hybrid DFT (HSE06) run on V3Ru3Ga2 in R3m, (11-20) surface, 4.2 Å film finished: computed band gap = 0.00 eV
hybrid DFT (HSE06) run on orthorhombic SrSnO3 in Pnma, (001) surface, 11.4 Å film finished: computed band gap = 2.94 eV [lab value: SrSnO3 (Pnma): optical gap = 3.88 eV (298 K, direct allowed, undoped sample, UV-visible absorption)]
hybrid DFT (HSE06) run on CaF2-type platinum dialuminide finished: computed band gap = 0.00 eV [lab value: band gap = 0 eV (a metal, no gap)]
optB88-vdW run on Al2SbP in P-4m2 finished: computed band gap = 0.73 eV
hybrid DFT (HSE06) run on yttrium scandium indium nitride (YScIn2N4) in I-4m2, (100) surface plane, 11.8 Å film finished: computed band gap = 1.79 eV
hybrid DFT (HSE06) run on Ta5Nb2Ni6 intermetallic in R-3m, (10-11) surface plane, 8.3 Å film finished: computed band gap = 0.00 eV
HSE12 run on lutetium yttrium oxide (LuYO4), (010)-cut slab, about 7 Å thick (on the ordered crystal's own axes), with Sc for the outermost Lu finished: computed band gap = 4.54 eV
DFT-PBEsol run on hafnium tantalum vanadium carbide (HfTaVC2) in R3m finished: computed band gap = 0.00 eV
HSE12s run on AsSe2 in C2/m, sheet, 1 layer finished: computed band gap = 1.42 eV
hybrid DFT (HSE06) run on LaIrAl3 intermetallic in I4mm, (100) surface plane, 10.7 Å film finished: computed band gap = 0.00 eV
HSE03 run on Ti2Au intermetallic in I4/mmm, (001) surface plane, 5.6 Å film finished: computed band gap = 0.00 eV
PBEsol+DMFT run on Sc6NiGa5 intermetallic in Cmmm finished: computed band gap = 0.00 eV
HISS run on Sc2Zn intermetallic in I4/mmm finished: computed band gap = 0.00 eV
DFT (r2SCAN) run on WRu5 intermetallic, (10-10)-cut slab, about 8 Å thick ({11-20} on the underlying hexagonal axes), with Co for the outermost Ru finished: computed band gap = 0.00 eV
DFT-PBEsol run on Nb2MoNi intermetallic in P4/mmm finished: computed band gap = 0.00 eV
optB86b-vdW run on LaNiSiN in P4/nmm, (100) surface plane, 7.6 Å film finished: computed band gap = 0.00 eV